Computed values

With ωB97M-V//ωB97X-D3(BJ), we obtain for the gas-phase dissociation In(NCO)2⁺ → In(NCO) + NCO⁺ (remark: not checked against measurements) a dissociation energy at 0 K of 5.28 eV. Calculations on the gas-phase dissociation In(NMe2)3⁺ → In(NMe2)2 + NMe2⁺ with ωB97M-V//ωB97X-D3(BJ) (remark: not checked against measurements; a ground state's spin is unsure; the ion is taken intact, though it has a lower isomer) yield a dissociation energy at 0 K of 4.14 eV. Calculations on the gas-phase fragmentation of SiClBr⁺ to Br⁺ and neutral SiCl with ωB97M-V//ωB97X-D3(BJ) (remark: not checked against measurements) yield a dissociation energy at 0 K of 6.02 eV. With ωB97M-V//ωB97X-D3(BJ), we obtain for the gas-phase dissociation LaF3⁺ → LaF2⁺ + F (remark: not checked against measurements) a dissociation energy at 0 K of 0.62 eV. Calculations on the gas-phase dissociation Bi(NH2)2⁻ → Bi(NH2) + NH2⁻ with ωB97M-V//ωB97X-D3(BJ) (remark: not checked against measurements) yield a dissociation energy at 0 K of 2.46 eV. Calculations on gas-phase cleavage of the parent ion SiCl₂Br⁺ into the fragment ion SiCl₂⁺ and atomic Br with ωB97M-V//ωB97X-D3(BJ) (remark: not checked against measurements) yield a dissociation energy at 0 K of 3.89 eV. Calculations on the gas-phase dissociation SI⁻ → S + I⁻ with ωB97M-V//ωB97X-D3(BJ) (remark: not checked against measurements) yield a dissociation energy at 0 K of 1.78 eV. Calculations on loss of F⁻ from gaseous IF₄⁻ to give IF₃ with ωB97M-V//ωB97X-D3(BJ) (remark: not checked against measurements) yield a dissociation energy at 0 K of 3.25 eV. Calculations on the gas-phase dissociation Ir(SiH3)(CO)⁺ (rearranged) → Ir(SiH3) + CO⁺ with ωB97M-V//ωB97X-D3(BJ) (remark: not checked against measurements; includes a large, rough spin-orbit shift; unsure, as CCSD(T) disagrees) yield a dissociation energy at 0 K of 9.03 eV. Calculations on gas-phase cleavage of the parent ion RhOBr⁺ into the fragment ion RhO⁺ and atomic Br with ωB97M-V//ωB97X-D3(BJ) (remark: not checked against measurements; a ground state's spin is unsure) yield a dissociation energy at 0 K of 1.43 eV. With ωB97M-V//ωB97X-D3(BJ), we obtain for the gas-phase dissociation Y(EtCp)⁺ (rearranged) → Y + EtCp⁺ (remark: not checked against measurements; an atom's spin-orbit lowering may be too small; a ground state's spin is unsure) a dissociation energy at 0 K of 6.62 eV. With ωB97M-V//ωB97X-D3(BJ), we obtain for the gas-phase dissociation SiEtF3⁺ → SiEtF2⁺ + F (remark: not checked against measurements) a dissociation energy at 0 K of 3.62 eV. With ωB97M-V//ωB97X-D3(BJ), we obtain for gas-phase fragmentation of the HfF₃(NH₂)⁻ anion to HfF₂(NH₂)⁻ and atomic fluorine (remark: not checked against measurements) a dissociation energy at 0 K of 6.17 eV. Calculations on H-atom loss from the weakly bound gas-phase complex InH₃(PH₃)⁻ to give InH₂(PH₃)⁻ with ωB97M-V//ωB97X-D3(BJ) (remark: not checked against measurements) yield a dissociation energy at 0 K of 2.18 eV. Calculations on the gas-phase dissociation guan⁻ → (CH3)2CHNCNCH(CH3)2 + NMe2⁻ (parent molecule: the neutral radical of the N,N'-diisopropyl-2-dimethylamidoguanidinato ligand) with ωB97M-V//ωB97X-D3(BJ) (remark: not checked against measurements) yield a dissociation energy at 0 K of 2.33 eV. With ωB97M-V//ωB97X-D3(BJ), we obtain for loss of O⁻ from gaseous WO₃⁻ to give WO₂ (remark: not checked against measurements; spin-contaminated) a dissociation energy at 0 K of 8.14 eV.